Calculated properties

With r2SCAN-D4//ωB97X-D3(BJ), we obtain for gaseous Fe(OH)2 (name: dihydroxoiron) (remark: not checked against measurements) an IE_v of 8.90 eV, an adiabatic ionisation energy of 8.63 eV, a vertical electron affinity (VEA) of 1.00 eV, an electron affinity (adiabatic) of 1.15 eV and a vertical detachment energy (VDE) of the anion of 1.29 eV. Calculations on gaseous GeH3(OH) (name: hydroxygermane) with CCSD(T)//ωB97X-D3(BJ) (remark: not checked against measurements) yield an IE_v of 11.20 eV and an adiabatic ionisation energy of 10.80 eV. With r2SCAN-D4//ωB97X-D3(BJ), we obtain for gaseous Si(SH)2 (name: bis(sulfanyl)silicon) (remark: not checked against measurements) an IE_v of 8.82 eV, an adiabatic ionisation energy of 8.45 eV, a vertical electron affinity (VEA) of 0.50 eV, an electron affinity (adiabatic) of 0.84 eV and a vertical detachment energy (VDE) of the anion of 1.44 eV. With r2SCAN-D4//ωB97X-D3(BJ), we obtain for gaseous TeH(tBu) (name: (tert-butyl)hydridotellurium) (remark: not checked against measurements) an IE_v of 7.94 eV, an adiabatic ionisation energy of 7.87 eV, an adiabatic EA with the anion optimized to a complex of weakly interacting fragments of 0.47 eV and an anion VDE (anion is a weakly bound complex of fragments) of 1.99 eV. With CCSD(T)//ωB97X-D3(BJ), we obtain for gaseous WCl2Br (name: bromodichlorotungsten) (remark: not checked against measurements) an IE_v of 8.31 eV, a vertical electron affinity (VEA) of 1.60 eV, an electron affinity (adiabatic) of 1.94 eV and a vertical detachment energy (VDE) of the anion of 2.59 eV. Calculations on gaseous SiH2(OEt) (name: ethoxodihydridosilicon) with B2GP-PLYP-D3(BJ)//ωB97X-D3(BJ) (remark: not checked against measurements) yield an IE_v of 7.91 eV, an adiabatic ionisation energy of 6.82 eV, a vertical electron affinity (VEA) of 0.46 eV, an electron affinity (adiabatic) of 1.18 eV and a vertical detachment energy (VDE) of the anion of 1.89 eV. Calculations on gaseous W(O)Me (name: methyloxotungsten) with ωB97M-V//ωB97X-D3(BJ) (remark: not checked against measurements) yield an IE_v of 8.05 eV, an adiabatic ionisation energy of 7.57 eV, a vertical electron affinity (VEA) of 1.36 eV, an electron affinity (adiabatic) of 1.40 eV and a vertical detachment energy (VDE) of the anion of 1.42 eV. Calculations on gaseous PH(iPr) (name: hydrido(isopropyl)phosphorus) with PBE0-D3(BJ)//ωB97X-D3(BJ) (remark: not checked against measurements) yield an IE_v of 8.68 eV, an adiabatic ionisation energy to the rearranged cation of 7.73 eV, a vertical electron affinity (VEA) of 0.83 eV, an electron affinity (adiabatic) of 0.93 eV and a vertical detachment energy (VDE) of the anion of 0.93 eV. Calculations on gaseous AsOCl2 (name: dichlorooxoarsenic) with CCSD(T)//ωB97X-D3(BJ) (remark: not checked against measurements) yield an IE_v of 10.54 eV, an adiabatic ionisation energy of 9.41 eV, a vertical electron affinity (VEA) of 3.66 eV, an electron affinity (adiabatic) of 4.27 eV and a vertical detachment energy (VDE) of the anion of 4.68 eV. Calculations on gaseous In(NMe3) (name: (trimethylamine)indium) with CCSD(T)//ωB97X-D3(BJ) (remark: not checked against measurements) yield an IE_v of 4.75 eV and an adiabatic ionisation energy of 4.71 eV. Calculations on gaseous SeEtCl (name: chloro(ethyl)selenium) with r2SCAN-D4//ωB97X-D3(BJ) (remark: not checked against measurements) yield an IE_v of 8.56 eV, an adiabatic ionisation energy of 8.48 eV, a vertical electron affinity (VEA) of 0.22 eV, an electron affinity (adiabatic) of 1.58 eV and a vertical detachment energy (VDE) of the anion of 2.83 eV. Calculations on gaseous nPr (name: propyl radical) with PBE0-D3(BJ)//ωB97X-D3(BJ) (remark: not checked against measurements) yield an IE_v of 8.41 eV and an adiabatic ionisation energy to the rearranged cation of 7.20 eV. With B2GP-PLYP-D3(BJ)//ωB97X-D3(BJ), we obtain for gaseous Ge(OH)(dmap) (name: (1-dimethylamino-2-propoxo)(hydroxo)germanium) (remark: not checked against measurements) an IE_v of 8.21 eV and an adiabatic ionisation energy of 7.51 eV. Calculations on gaseous PMe2(NHMe) (name: dimethyl(methylamino)phosphine) with r2SCAN-D4//ωB97X-D3(BJ) (remark: not checked against measurements) yield an IE_v of 8.26 eV and an adiabatic ionisation energy of 7.04 eV. Calculations on gaseous RhF(NH2) (name: amidofluororhodium) with CCSD(T)//ωB97X-D3(BJ) (remark: not checked against measurements; a ground state's spin is unsure) yield an IE_v of 9.30 eV, an adiabatic ionisation energy of 9.09 eV, a vertical electron affinity (VEA) of 2.04 eV and an electron affinity (adiabatic) of 2.14 eV. Calculations on gaseous AlH(OMe) (name: hydrido(methoxo)aluminium) with B2GP-PLYP-D3(BJ)//ωB97X-D3(BJ) (remark: not checked against measurements) yield an IE_v of 7.68 eV, an adiabatic ionisation energy of 6.77 eV, a vertical electron affinity (VEA) of 0.66 eV, an electron affinity (adiabatic) of 1.01 eV and a vertical detachment energy (VDE) of the anion of 1.36 eV. With r2SCAN-D4//ωB97X-D3(BJ), we obtain for gaseous Sb4 (name: tetraantimony) (remark: not checked against measurements) an IE_v of 7.99 eV, an adiabatic ionisation energy of 7.59 eV, an electron affinity (adiabatic) of 0.82 eV and a vertical detachment energy (VDE) of the anion of 1.41 eV. Calculations on gaseous InMe2(SiH3) (name: dimethyl(silyl)indium) with B2GP-PLYP-D3(BJ)//ωB97X-D3(BJ) (remark: not checked against measurements) yield an IE_v of 8.76 eV, an adiabatic ionisation energy of 7.83 eV, a vertical electron affinity (VEA) of 0.11 eV, an electron affinity (adiabatic) of 0.59 eV and a vertical detachment energy (VDE) of the anion of 1.30 eV. With B2GP-PLYP-D3(BJ)//ωB97X-D3(BJ), we obtain for gaseous AlEt2 (name: diethylaluminium) (remark: not checked against measurements) an IE_v of 6.79 eV, a vertical electron affinity (VEA) of 0.62 eV, an electron affinity (adiabatic) of 0.90 eV and a vertical detachment energy (VDE) of the anion of 1.12 eV. With r2SCAN-D4//ωB97X-D3(BJ), we obtain for gaseous SiHMe(OEt) (name: ethoxohydrido(methyl)silicon) (remark: not checked against measurements) an IE_v of 7.54 eV, an adiabatic ionisation energy of 6.46 eV, a vertical electron affinity (VEA) of 0.22 eV, an electron affinity (adiabatic) of 0.88 eV and a vertical detachment energy (VDE) of the anion of 1.61 eV. Calculations on gaseous Rh(N2) (name: (dinitrogen)rhodium) with ωB97M-V//ωB97X-D3(BJ) (remark: not checked against measurements) yield an IE_v of 7.36 eV and an adiabatic ionisation energy of 7.20 eV. Calculations on gaseous Zr(CH2tBu)Cl3 (name: trichloro(neopentyl)zirconium) with r2SCAN-D4//ωB97X-D3(BJ) (remark: not checked against measurements) yield an IE_v of 9.22 eV, an adiabatic ionisation energy to the rearranged cation of 8.42 eV, a vertical electron affinity (VEA) of 0.60 eV, an electron affinity (adiabatic) of 1.17 eV and a vertical detachment energy (VDE) of the anion of 1.64 eV. With ωB97M-V//ωB97X-D3(BJ), we obtain for gaseous RuBr(CO)3 (name: bromotricarbonylruthenium) (remark: not checked against measurements) an IE_v of 8.95 eV, an adiabatic ionisation energy of 8.02 eV, a vertical electron affinity (VEA) of 2.39 eV and a vertical detachment energy (VDE) of the anion of 3.47 eV. Calculations on gaseous Sn(O)H (name: hydridooxotin) with ωB97M-V//ωB97X-D3(BJ) (remark: not checked against measurements; spin-contaminated) yield an IE_v of 9.54 eV.